DFT results

[DFT (r2SCAN)] ZrGeSi(010) slab in Fdd2: surface energy = 1.65 J/m2
[DFT (r2SCAN)] BaTaO3(110) slab in Pm-3m: surface energy = 1.40 J/m2
[DFT (r2SCAN)] Be6BCl3F12 in R-3m, (10-11) surface: surface energy = 0.37 J/m2
[r2SCAN+rVV10] ZrSe(105) slab in I41md: surface energy = 1.80 J/m2
[DFT (r2SCAN)] La2AlIrO6 in P21/c, (010) surface: surface energy = 1.63 J/m2
[DFT (r2SCAN)] hexagonal MnFeP in P-62m, (11-21) surface: surface energy = 1.59 J/m2
[r2SCAN+rVV10] ordered Hg0.25Cd0.75Te(103) slab in I-42m: surface energy = 0.45 J/m2
[r2SCAN+rVV10] LiSr2SbTe(10-12) slab in P63/mmc: surface energy = 0.73 J/m2